Compound  Symmetry  Theory  Result
Ba(PF<sub>6</sub>)<sub>2</sub>  P-3m1, trigonal  DFT-r2SCAN  ε<sub>∞</sub> (r2SCAN) 1.95
CrWCl<sub>6</sub>  Cm, monoclinic  DFT-r2SCAN  atomic volume 23.4 Å³/atom
Ag2HgO2  P41212  r2SCAN+rVV10  ΔE<sub>f</sub> -0.29 eV atom⁻¹
LiFe(AsO<sub>4</sub>)Cl  P2<sub>1</sub>/m, monoclinic  r2SCAN+U  theoretical band gap 2.48 eV
LiAuO<sub>2</sub>  P4<sub>2</sub>/mmc, tetragonal  DFT-r2SCAN  net magnetic moment μ 0.00 μB/atom
Zn2NiF6  P-31m  r2SCAN+rVV10  shear modulus 44 GPa; Young's modulus E 117 GPa
LiMnPdAs  Cmme  DFT-r2SCAN  atomic volume 14.4 Å³/atom
HfVCoAl  F-43m, cubic  DFT-PBE  ΔE<sub>f</sub> -0.27 eV atom⁻¹